crystal  symmetry  method  ΔHf [eV per atom]
Pt4SeS3O16  Imm2  HSE06 hybrid DFT  -0.51